First-principles data

Compound; Symmetry; System; Theory; Remark; Result
NbMoS4; P-6m2; N substituting for S (next to 3 Nb), under +3% of biaxial strain in the (0001) plane, 6.25% N; PBE+D3(BJ); doubtful; density of states within about 0.4 eV of the Fermi level 0.371 states/eV per atom
Li2O; R-3m, rhombohedral; zinc substitutional on lithium (Zn_{Li}), doped at 1 in 16, biaxially strained by +1.6% in the (111) plane; PBEsol+D3(BJ); doubtful: it includes the strain energy of another functional's geometry; substitution energy 4.08 eV